First-principles data

Task: estimate the r2SCAN result for Al on Ga's site next to interstitial N in wurtzite GaN (P63mc) (charge +2, C1 symmetry).
Answer: d(N–N) at the defect (72-site cell, 1 k-point) 1.184 Å, mean Al–N distance over 4 neighbors of the defect Al atom in a 72-site cell with one k-point 1.864 Å and net integrated spin magnetization 1 μB